* tin titanium platinum selenide SnTiPtSe$_{6}$ (space group P-31m): MS-PBEl (remark: doubtful: it includes the strain energy of another functional's geometry) relative energy E$_{rel}$ (reference: P312 ordering) -31.86 meV atom⁻¹
* barium iridium aluminum oxide BaIrAlO$_{6}$ (space group P-31c): vdW-DF (remark: doubtful: it includes the strain energy of another functional's geometry) relative energy E$_{rel}$ (reference: P312 ordering) -0.367 meV atom⁻¹
* LaPtSbO$_{6}$ (space group P-31c): DFT-r2SCAN relative energy E$_{rel}$ (reference: P312 ordering) -0.104 meV atom⁻¹
* CsSnBiBr6 (space group P-31m): r2SCANh (remark: doubtful: it includes the strain energy of another functional's geometry) relative energy E$_{rel}$ (reference: P312 ordering) 66.78 meV atom⁻¹